DFT results

compound; symmetry; system; method; mean NN distance [Å]; average of the 14 shortest interatomic distances from the Ni site [Å]
NiCoSi2; P4/mmm; on the lattice of RuCoSi2; PBE; 2.472; 2.655